Computed values

LAK on r2SCAN geometries gives an In atom (bonded to 6 O; 3.50 Å from the defect) at an O vacancy (charge +2; the missing O was bonded to 3 In; nearest metals In at 2.4 Å, In at 2.5 Å, Zn at 2.8 Å, In at 3.2 Å and In at 3.4 Å) in amorphous In-Zn-O with In:Zn = 2:1 (remark: such values missed their lab check, which had only other elements; a learned potential made the glass) a ¹¹⁵In quadrupolar coupling constant C_Q of -280 MHz.
r2SCAN meta-GGA gives an In atom (bonded to 6 O; 2.54 Å from the defect) at interstitial H (charge +1; as a hydroxyl; nearest metals In at 2.5 Å, In at 2.6 Å, In at 2.6 Å, In at 3.0 Å and In at 3.4 Å) in amorphous In2O3 (remark: such values missed their lab check, which had only other elements; a learned potential made the glass; the sign means little, as η is near 1) a ¹¹⁵In quadrupolar coupling constant C_Q of -62 MHz and an EFG tensor asymmetry of 0.98.
HSE06 on r2SCAN geometries predicts that an In atom (bonded to 5 O; to 6 O without the defect; 2.50 Å from the defect) at an O vacancy (charge +2; the missing O was bonded to 3 In and 1 Ga; nearest metals In at 2.4 Å, In at 2.5 Å, In at 2.5 Å, Ga at 2.5 Å and Ga at 3.2 Å) in amorphous phase of In-Ga-Zn-O with 1:4:1 cation stoichiometry (remark: such values missed their lab check, which had only other elements; a learned potential made the glass; includes a lasting rearrangement of the glass) has a ¹¹⁵In quadrupolar coupling constant C_Q of 134 MHz.
LAK on r2SCAN geometries gives an In atom (neighbours O at 2.12, 2.18, 2.21, 2.25 and 2.26 Å; H at 1.95 Å; nearest metal In at 3.10 Å; 1.95 Å from the defect) at an O vacancy holding one H (charge +1; as H on metal; the missing O was bonded to 4 In; nearest metals In at 2.0 Å, In at 2.0 Å, In at 2.3 Å, In at 3.6 Å and In at 3.6 Å) in amorphous phase of In-Ga-Zn-O with 5:1:3 cation stoichiometry (remark: such values missed their lab check, which had only other elements; a learned potential made the glass) a ¹¹⁵In quadrupolar coupling constant C_Q of 85 MHz and an EFG tensor asymmetry of 0.56.
LAK on r2SCAN geometries predicts that an In atom (bonded to 5 O and 1 H; to 6 O without the defect; 2.23 Å from the defect) at an O vacancy holding one H (charge +1; as H on metal; the missing O was bonded to 2 In and 1 Ga; nearest metals Ga at 2.0 Å, In at 2.1 Å, In at 2.2 Å, In at 3.4 Å and In at 3.6 Å) in amorphous In-Ga-O with In:Ga = 2:1 (remark: such values missed their lab check, which had only other elements; a learned potential made the glass; includes a lasting rearrangement of the glass; the sign means little, as η is near 1) has a ¹¹⁵In quadrupolar coupling constant C_Q of 113 MHz.
LAK on r2SCAN geometries gives an In atom (bonded to 5 O; 3.27 Å from the defect) at an O vacancy (charge +2; the missing O was bonded to 1 In, 2 Ga and 1 Zn; nearest metals In at 2.3 Å, Zn at 2.4 Å, Ga at 2.6 Å, Ga at 2.7 Å and Ga at 3.1 Å) in amorphous phase of In-Ga-Zn-O with 3:2:1 cation stoichiometry (remark: such values missed their lab check, which had only other elements; a learned potential made the glass) a ¹¹⁵In quadrupolar coupling constant C_Q of 283 MHz.
r2SCAN meta-GGA gives an In atom (bonded to 5 O; to 6 O without the defect; 2.61 Å from the defect) at an O vacancy (charge 0; the missing O was bonded to 2 In and 2 Zn; nearest metals In at 1.7 Å, Zn at 2.1 Å, Zn at 2.4 Å, In at 2.6 Å and Zn at 3.2 Å) in amorphous In-Zn-O with In:Zn = 1:2 (remark: such values missed their lab check, which had only other elements; a learned potential made the glass; it may ionize in a larger cell) a ¹¹⁵In quadrupolar coupling constant C_Q of 280 MHz and an EFG tensor asymmetry of 0.24.
r2SCAN meta-GGA predicts that an In atom (bonded to 5 O; to 6 O without the defect; 2.16 Å from the defect) at an O vacancy (charge 0; the missing O was bonded to 4 In; nearest metals In at 1.5 Å, In at 2.2 Å, In at 2.2 Å, In at 2.5 Å and In at 3.7 Å) in amorphous In-Ga-O with In:Ga = 3:1 (remark: such values missed their lab check, which had only other elements; a learned potential made the glass; the sign means little, as η is near 1) has a ¹¹⁵In quadrupolar coupling constant C_Q of -77 MHz and an EFG tensor asymmetry of 0.90.
HSE06 on r2SCAN geometries gives an In atom (bonded to 5 O; 2.59 Å from the defect) at two interstitial H from a split H2 (charge 0; as one H on metal and a hydroxyl; the metals nearest to either H are Zn at 1.6 Å, Zn at 2.4 Å, Zn at 2.5 Å, In at 2.6 Å and In at 2.7 Å) in amorphous In-Zn-O with In:Zn = 1:5 (remark: such values missed their lab check, which had only other elements; a learned potential made the glass; includes a lasting rearrangement of the glass) a ¹¹⁵In quadrupolar coupling constant C_Q of 270 MHz.
r2SCAN meta-GGA predicts that an In atom (bonded to 6 O; to 5 O without the defect; 3.84 Å from the defect) at an O vacancy holding one H (charge -1; as H on metal; the missing O was bonded to 3 In; nearest metals In at 1.7 Å, In at 2.0 Å, In at 2.3 Å, In at 2.9 Å and Zn at 3.4 Å) in amorphous In-Zn oxide (In:Zn = 5:1) (remark: such values missed their lab check, which had only other elements; a learned potential made the glass; the structure isn't a minimum in HSE06; it may ionize in a larger cell; metals trap two of the electrons, and in HSE06 such forms are almost never as stable as charge +1) has a ¹¹⁵In quadrupolar coupling constant C_Q of -168 MHz and an EFG tensor asymmetry of 0.81.
HSE06 on r2SCAN geometries predicts that an In atom (bonded to 5 O; 3.90 Å from the defect) at interstitial H (charge -1; as H on metal; nearest metals Zn at 1.6 Å, In at 1.9 Å, In at 3.0 Å, In at 3.4 Å and In at 3.5 Å) in amorphous phase of In-Ga-Zn-O with 3:1:1 cation stoichiometry (remark: such values missed their lab check, which had only other elements; a learned potential made the glass; usually not the lowest form at this charge) has a ¹¹⁵In quadrupolar coupling constant C_Q of 208 MHz.
r2SCAN meta-GGA predicts that an In atom (bonded to 6 O; 3.04 Å from the defect) at interstitial H (charge +1; as a hydroxyl; nearest metals Zn at 2.4 Å, Zn at 2.5 Å, Zn at 2.5 Å, In at 2.6 Å and In at 3.0 Å) in amorphous In-Ga-Zn oxide (In:Ga:Zn = 2:1:2) (remark: such values missed their lab check, which had only other elements; a learned potential made the glass; includes a lasting rearrangement of the glass) has a ¹¹⁵In quadrupolar coupling constant C_Q of 181 MHz and an EFG tensor asymmetry of 0.79.
r2SCAN meta-GGA predicts that an In atom (bonded to 5 O at 2.05 to 2.28 Å) in amorphous In-Ga-O with In:Ga = 1:1 (no defects, quench #8) (remark: such values missed their lab check, which had only other elements; a learned potential made the glass) has a ¹¹⁵In quadrupolar coupling constant C_Q of 317 MHz and an EFG tensor asymmetry of 0.75.
LAK on r2SCAN geometries predicts that an In atom (bonded to 4 O; to 5 O without the defect; 2.61 Å from the defect) at an O vacancy (charge +2; the missing O was bonded to 2 In and 1 Ga; nearest metals In at 1.6 Å, Ga at 2.6 Å, In at 2.6 Å, Ga at 3.1 Å and Ga at 3.6 Å) in amorphous In-Ga oxide (In:Ga = 1:2) (remark: such values missed their lab check, which had only other elements; a learned potential made the glass; includes a lasting rearrangement of the glass) has a ¹¹⁵In quadrupolar coupling constant C_Q of -268 MHz.
HSE06 on r2SCAN geometries gives an In atom (bonded to 6 O; 3.53 Å from the defect) at an O vacancy (charge 0; the missing O was bonded to 2 In and 1 Ga; nearest metals Ga at 1.6 Å, In at 1.8 Å, In at 2.5 Å, In at 3.3 Å and In at 3.5 Å) in amorphous In-Ga-Zn oxide (In:Ga:Zn = 4:1:1) (remark: such values missed their lab check, which had only other elements; a learned potential made the glass) a ¹¹⁵In quadrupolar coupling constant C_Q of 66 MHz.
LAK on r2SCAN geometries predicts that an In atom (bonded to 6 O; 3.84 Å from the defect) at an O vacancy holding one H (charge -1; as H on metal; the missing O was bonded to 2 Ga and 1 Zn; nearest metals Ga at 1.5 Å, Ga at 1.5 Å, Zn at 2.0 Å, Zn at 3.8 Å and In at 3.8 Å) in amorphous InGaZnO4 (a-InGaZnO4) (remark: such values missed their lab check, which had only other elements; a learned potential made the glass; metals trap two of the electrons, and in HSE06 such forms are almost never as stable as charge +1) has a ¹¹⁵In quadrupolar coupling constant C_Q of 256 MHz.
r2SCAN meta-GGA predicts that an In atom (bonded to 5 O; 2.76 Å from the defect) at an O vacancy (charge +2; the missing O was bonded to 4 In; nearest metals In at 2.2 Å, In at 2.3 Å, In at 2.4 Å, In at 2.8 Å and Zn at 3.2 Å) in amorphous In-Zn-O with In:Zn = 1:1 (remark: such values missed their lab check, which had only other elements; a learned potential made the glass; the sign means little, as η is near 1) has a ¹¹⁵In quadrupolar coupling constant C_Q of 250 MHz and an EFG tensor asymmetry of 0.91.
r2SCAN meta-GGA gives an In atom (bonded to 5 O; 2.00 Å from the defect) at an O vacancy (charge +2; the missing O was bonded to 1 In and 3 Ga; nearest metals In at 2.0 Å, Ga at 2.3 Å, Ga at 2.3 Å, Ga at 2.6 Å and Ga at 3.4 Å) in amorphous phase of In-Ga-Zn-O with 1:2:1 cation stoichiometry (remark: such values missed their lab check, which had only other elements; a learned potential made the glass; includes a lasting rearrangement of the glass) a ¹¹⁵In quadrupolar coupling constant C_Q of 188 MHz and an EFG tensor asymmetry of 0.73.
HSE06 on r2SCAN geometries predicts that an In atom (bonded to 6 O; 3.14 Å from the defect) at an O vacancy holding one H (charge +1; as H on metal; the missing O was bonded to 2 In and 2 Zn; nearest metals Zn at 1.8 Å, In at 2.0 Å, In at 2.5 Å, Zn at 2.7 Å and In at 3.5 Å) in amorphous phase of In-Ga-Zn-O with 2:1:3 cation stoichiometry (remark: such values missed their lab check, which had only other elements; a learned potential made the glass; the sign means little, as η is near 1) has a ¹¹⁵In quadrupolar coupling constant C_Q of -125 MHz.
r2SCAN meta-GGA predicts that an In atom (bonded to 6 O; 3.87 Å from the defect) at an O vacancy holding one H (charge -1; as H on metal; the missing O was bonded to 1 In, 1 Ga and 2 Zn; nearest metals Zn at 1.6 Å, Ga at 1.7 Å, Zn at 2.0 Å, In at 2.6 Å and Zn at 3.2 Å) in amorphous phase of In-Ga-Zn-O with 4:2:3 cation stoichiometry (remark: such values missed their lab check, which had only other elements; a learned potential made the glass; it may ionize in a larger cell; metals trap two of the electrons, and in HSE06 such forms are almost never as stable as charge +1; the sign means little, as η is near 1) has a ¹¹⁵In quadrupolar coupling constant C_Q of -270 MHz and an EFG tensor asymmetry of 0.94.
r2SCAN meta-GGA gives an In atom (bonded to 6 O at 2.12 to 2.32 Å) in amorphous In-Ga-Zn oxide (In:Ga:Zn = 2:3:1) (defect-free, quenched sample 5) (remark: such values missed their lab check, which had only other elements; a learned potential made the glass) a ¹¹⁵In quadrupolar coupling constant C_Q of 200 MHz and an EFG tensor asymmetry of 0.65.
HSE06 on r2SCAN geometries predicts that an In atom (bonded to 6 O; 3.21 Å from the defect) at an O vacancy with one H 2.4 Å away (charge -1; as H on metal; the missing O was bonded to 1 In and 3 Zn; the metals nearest to the vacant site are In at 1.7 Å, Zn at 1.8 Å, Zn at 2.0 Å, Zn at 2.3 Å and In at 3.3 Å) in amorphous In-Zn-O with In:Zn = 1:3 (remark: such values missed their lab check, which had only other elements; a learned potential made the glass; it may ionize in a larger cell; metals trap two of the electrons, and in HSE06 such forms are almost never as stable as charge +1) has a ¹¹⁵In quadrupolar coupling constant C_Q of -205 MHz.
HSE06 on r2SCAN geometries gives an In atom (bonded to 5 O; to 6 O without the defect; 2.90 Å from the defect) at interstitial H (charge -1; as a hydroxyl; nearest metals Zn at 2.3 Å, Zn at 2.6 Å, In at 2.7 Å, In at 2.9 Å and In at 2.9 Å) in amorphous In-Ga-Zn oxide (In:Ga:Zn = 5:1:6) (remark: such values missed their lab check, which had only other elements; a learned potential made the glass; it may ionize in a larger cell; metals trap two of the electrons, and in HSE06 such forms are almost never as stable as charge +1; includes a lasting rearrangement of the glass) a ¹¹⁵In quadrupolar coupling constant C_Q of -171 MHz.
LAK on r2SCAN geometries predicts that an In atom (bonded to 5 O; to 6 O without the defect; 2.45 Å from the defect) at an O vacancy (charge 0; the missing O was bonded to 3 In and 1 Ga; nearest metals In at 1.5 Å, Ga at 1.8 Å, In at 2.3 Å, In at 2.4 Å and Zn at 3.0 Å) in amorphous phase of In-Ga-Zn-O with 3:1:2 cation stoichiometry (remark: such values missed their lab check, which had only other elements; a learned potential made the glass; it may ionize in a larger cell) has a ¹¹⁵In quadrupolar coupling constant C_Q of -125 MHz.